ordered Zr₀.₅Ti₀.₅O₂ (P2₁/m, #11), (100) biaxial strain, ε_∥ = +1.5%, ε_⊥ = 0 by SevenNet-l3i5 (machine-learned potential) => strain-induced change in total energy 4.983 meV per atom, mean in-plane stress σ_∥ (positive = tensile) 4.521 GPa
ordered MoSSe₀.₂₅Te₀.₇₅ (Cm, #8), (100) in-plane biaxial strain of -0.8% by PBE+D3(BJ) => strain-induced change in total energy 1.890 meV per atom, mean in-plane stress σ_∥ (positive = tensile) -1.780 GPa
trigonal Te, (0001) in-plane biaxial strain of -2.25% by vdW-DF2 (remark: doubtful: it relaxed to a cell whose proportions differ from the given one's by over 8%) => strain-induced change in total energy 3.543 meV per atom, mean in-plane stress σ_∥ (positive = tensile) -0.599 GPa
Al3InN4 (Cm), +0.75% uniaxial strain along [010] by PET-OMat-S (machine-learned potential) => strain-induced change in total energy 0.575 meV per atom, uniaxial stress σ (positive in tension) 2.010 GPa
Fe₃P₂O₁₀ (C2/m, #12), +2% [100] uniaxial strain by MACE-MPA-0 (machine-learned potential) => strain-induced change in total energy 1.792 meV per atom, uniaxial stress σ (positive in tension) 2.372 GPa
YHf₂Zr (Pmm2, #25), under uniaxial strain of +3.6% in the [001] direction, other dimensions fixed by PET-MAD-S 1.6 (machine-learned potential) => strain-induced change in total energy 12.09 meV per atom, uniaxial stress σ (positive in tension) 4.165 GPa
ordered Si₀.₅Ge₀.₂₅Sn₀.₂₅ (R3m, #160), -1.5% [112̄0] uniaxial strain by GFN1-xTB (tight binding) => strain-induced change in total energy 1.649 meV per atom, uniaxial stress σ (positive in tension) -1.356 GPa
SrLaGaO4 (I4mm), -1% uniaxial strain along [110] by PET-OMAD-S+D3(BJ) (machine-learned potential) => strain-induced change in total energy 0.706 meV per atom, uniaxial stress σ (positive in tension) -1.706 GPa